Computed values

[GGA-PBEsol] YCuO3 in Pbcm, compare: mixture: volume calculated with the PBEsol functional = 11.90 Å³ per atom, PBEsol formation energy = -2.133 eV per atom